DFT results

compound, symmetry, system, theory, remark, result, expt.
thortveitite (Sc2Si2O7), No. 12, -, PBEsol, doubtful, harmonic mean of the directional hole effective masses 3.106 m_e, -
CdS, No. 186, "biaxial ε∥ = -0.5%, (10-10) plane", PBE, -, harmonic mean of the directional hole effective masses 0.310 m_e; strain energy 0.456 meV atom⁻¹; mean in-plane stress (negative in compression) -0.388 GPa, "unstrained CdS (phase not stated): hole mass 0.81 m_e (1.7 K, cyclotron resonance)"
PAsO4, No. 62, "under biaxial strain of -3% in the (100) plane, other dimensions fixed", GLLB-SC, -, harmonic mean of the directional hole effective masses 2.300 m_e, -
Al3Ga3PAs5, No. 156, at the lattice parameters of In3Al3PAs5, LDA, -, harmonic mean of the directional hole effective masses 0.074 m_e; G_VRH 39.77 GPa; Hill-averaged Young's modulus 92.18 GPa; elastic constant C11 103.7 GPa; elastic constant C12 19.63 GPa, -
ordered BaZr0.5Ti0.5O3, No. 123, "ε = +4.5% along [001], all other strain components zero", PBEsol, doubtful, harmonic mean of the directional hole effective masses 1.288 m_e, -
ordered Hf0.75Zr0.25O2, No. 25, "biaxial ε∥ = +0.8%, (100) plane", PBE, -, harmonic mean of the directional hole effective masses 1.196 m_e, -
ordered Ba0.5Ca0.5HfO3, No. 38, -, rSCAN, doubtful, harmonic mean of the directional hole effective masses 1.701 m_e, -
PbO, -, "sheet, uniaxial ΔL/L0 = -2.4% along the in-plane direction orthogonal to a shortest lattice vector", GLLB-SC, -, harmonic mean of the directional hole effective masses 1.953 m_e, -
ordered Sn0.5Ge0.5Sb2S4, No. 8, -, PBE, -, harmonic mean of the directional hole effective masses 0.219 m_e, -
Zr2TiPb3O9, No. 65, pressurized to 6 GPa, r2SCAN, doubtful, harmonic mean of the directional hole effective masses 0.498 m_e, -
alpha-AlNaO2, -, "biaxial ε∥ = +2.4%, (0001) plane", PBE, -, harmonic mean of the directional hole effective masses 2.173 m_e; strain energy 12.66 meV atom⁻¹; mean in-plane stress (negative in compression) 8.514 GPa, -
GaBN2, No. 156, -, PBEsol, -, harmonic mean of the directional hole effective masses 0.710 m_e; G_VRH 137.8 GPa; Hill-averaged Young's modulus 348.2 GPa; elastic constant C11 399.1 GPa; elastic constant C12 162.8 GPa, -
ordered YIn0.5Ga0.5O3, No. 187, at the lattice parameters of Sc2InGaO6, PBE, -, harmonic mean of the directional hole effective masses 1.237 m_e, -
ordered PbS0.2Se0.8, No. 71, +1.2% strain applied along the [001] axis, r2SCAN, -, harmonic mean of the directional hole effective masses 0.142 m_e; strain energy 0.748 meV atom⁻¹; stress along the uniaxial loading direction (positive for tension) 0.707 GPa, -
SnHfS2Se2, No. 156, -, PBE, -, harmonic mean of the directional hole effective masses 0.325 m_e, -
ordered KSn0.5Ge0.5I3, No. 6, -, PBEsol, doubtful, harmonic mean of the directional hole effective masses 0.349 m_e, -
ordered Hf0.75Zr0.25Se2, -, sheet, PBE, -, harmonic mean of the directional hole effective masses 0.180 m_e, -
W2AlCuO8, No. 3, -, LAK, doubtful, harmonic mean of the directional hole effective masses 1.918 m_e, -
MoCaBa2O6, No. 225, "biaxial ε∥ = +3%, (001) plane", PBE, doubtful, harmonic mean of the directional hole effective masses 1.928 m_e, -
Pb2MgS2Se, No. 44, "under biaxial strain of +1.5% in the (100) plane, other dimensions fixed", PBE, doubtful, harmonic mean of the directional hole effective masses 0.349 m_e, -
ordered Hf0.2Zr0.8O2, No. 166, pressurized to 9 GPa, PBE, -, harmonic mean of the directional hole effective masses 0.716 m_e, -
ZrO2, No. 137, +2.4% strain applied along the [110] axis, PBEsol, doubtful, harmonic mean of the directional hole effective masses 1.376 m_e, -
ordered W0.75Mo0.25Se2, No. 187, "biaxial ε∥ = +0.5%, (0001) plane", PBE+D3(BJ), -, harmonic mean of the directional hole effective masses 0.847 m_e; strain energy 0.648 meV atom⁻¹; mean in-plane stress (negative in compression) 1.128 GPa, -
Na4SeSO8, F222, -2.4% uniaxial strain along [100], r2SCAN, doubtful, harmonic mean of the directional hole effective masses 4.835 m_e, -